Simulation summary

According to r2SCAN on HSE06 geometries, a fluorine-for-oxygen substitution complexed with a nitrogen-for-oxygen substitution in theta-aluminum oxide (charge -1, spin 1/2, on the O site with 3 Al at a mean 1.83 Å and the O site with 4 Al at a mean 1.93 Å, about C1 symmetry, nucleus: Al with 4 O at 1.78 to 1.85 Å, 2.6 Å from the atom with the most spin) (remark: this charge is never the stable one; the isotropic part lacks core polarization) has an isotropic ²⁷Al hyperfine coupling a of 239 MHz and an axial ²⁷Al hyperfine coupling b (A∥ = a + 2b) of 16.8 MHz.